Calculated properties

bare TiN(100), surface Ti atom (bonded to 5 N, and to Cl of the adsorbate; 0.1 Å below the adsorbate-free surface's top heavy atom; one of 2 alike) beside intact adsorbed AlMeCl2, coverage 0.86 per nm²; RPBE ΔSCF on r2SCAN+rVV10 geometries (remark: its lab check passed, but had no case like this; its calibration, in a metal, may not carry over); Ti 2p3/2 BE (vs. E_F, one-point calibration to experiment) 454.80 eV
bare anatase TiO2(101), Ti atom (in C9H21O3Ti; bonded to 3 O, and to 2 O of the surface) of the adsorbed product of the step Ti(OiPr)4 → Ti(OiPr)3* + OiPr*, coverage 0.86 per nm²; HSE06 ΔSCF on r2SCAN+rVV10 geometries (remark: its lab check passed, but had no case like this; its calibration, in a metal, may not carry over; the product may have lower forms; less sure for a transition metal in a compound); BE(Ti 2p3/2) relative to E_vac of the surface prior to adsorption (single-line experimental calibration) 463.60 eV